Simulation summary

Task: estimate the r2SCAN molecular dynamics result for one impact of a neutral 5 eV Cl atom on clean Ru(0001) (incidence ⊥ surface, top-layer Ru 0.77 Å off the incident axis, another Ru 1.30 Å off it at depth 2.0 Å, slab T = 0 K, depth from the top host atom (+ below, − above)) (remark: the total energy wasn't well conserved; one trajectory, not a mean).
Answer: ΔE_pot at 61 fs -1.22 eV, ΔE_pot at 73.5 fs -1.07 eV, ΔE_pot at 131.1 fs -0.29 eV, ΔE_pot at 190.3 fs -1.38 eV, ΔE_pot at 238.2 fs -0.75 eV and ΔE_pot at 369 fs 0.07 eV

Task: estimate the HSE06 result for Cd on Zr's site in HfZrO4 in P21 (an ordered alloy) (remark: this charge state isn't settled).
Answer: nearest-neighbor Cd-O distance (charge state +2) 2.15 Å, displacement of Cd from the lattice site in charge state +2 0.34 Å, nearest-neighbor Cd-O distance (charge state +1) 2.11 Å, displacement of Cd from the lattice site in charge state +1 0.11 Å, nearest-neighbor Cd-O distance (charge state 0) 2.14 Å and displacement of Cd from the lattice site in charge state 0 0.09 Å

Task: estimate the r2SCAN+rVV10 result for Al0.75Sc0.25N with dual cation substitution by Mg (8.33%) and Ti (8.33%) in the layered-hexagonal (h-BN-type) phase, layers held planar (fully relaxed, single Al28Sc12Ti4Mg4N48 SQS).
Answer: effective CN of Al 4.5, average length of bonds to Al 1.970 Å, effective CN of Ti 4.6, average length of bonds to Ti 1.984 Å, effective CN of Sc 4.9 and average length of bonds to Sc 2.111 Å

Task: estimate the ωB97M-V//r2SCAN+rVV10 result for the reaction Si(OCH3)* + CH3OH(g) → Si(OCH3)2* + H* (on O) at a top Si atom (originally bonded to 4 O) on a-SiO2, 1.4 free OH per square nanometre (1.45 nm² slab cell) (remark: not checked against measurements; a state may be metastable; another Si also takes a fifth neighbour, which the equation doesn't show; one patch of a glass that a learned potential made; the site is in a strained three-membered ring; the surface is metastable, as it has a lower form).
Answer: reaction energy of ligand uptake -1.07 eV

Q: What does detailed balance with unit sticking on r2SCAN+rVV10//rev-vdW-DF2 give for cyclo[CH(CH2CH3)CH2CH2CH2CH2] adsorbed on Al-terminated Ni2Al3(10-11) (remark: the same calculation in rev-vdW-DF2 missed its lab check on binding energies)?
A: The common logarithm of the desorption rate coefficient k_des in s⁻¹ at 200 °C is 10.8, the common logarithm of the desorption rate coefficient k_des in s⁻¹ at 300 °C is 11.8 and the common logarithm of the desorption rate coefficient k_des in s⁻¹ at 400 °C is 12.4.

Q: What does rev-vdW-DF2 give for AlI3* → AlI2* + I* on θ-CuAl2(101) (Al/Cu-terminated) (remark: this method puts whole depositions too far uphill)?
A: The reaction energy relative to isolated adsorbed species, without coadsorbate interactions is -0.10 eV.

Q: What does r2SCAN give for Mn(Zn) in ordered Mg0.5Zn0.5O in Pmc21, orthorhombic (alloy with an ordered atomic arrangement)?
A: The nearest-neighbor Mn-O distance (charge state +2) is 1.80 Å, the displacement of Mn from the lattice site in charge state +2 is 0.07 Å, the nearest-neighbor Mn-O distance (charge state 0) is 2.04 Å and the displacement of Mn from the lattice site in charge state 0 is 0.01 Å.

Q: What does r2SCAN give for the N_O defect in a-In-Ga-O (In/Ga = 1/5) (charge -1, as a nitride ion, with N bonded to Ga at 1.87 Å, Ga at 1.87 Å, Ga at 2.03 Å, Ga at 2.21 Å) (remark: a learned potential made the glass)?
A: The maximum harmonic wavenumber ν̃_max of the defect atoms, host held fixed is 760 cm-1 and the Bader charge on that N atom is -1.62 e.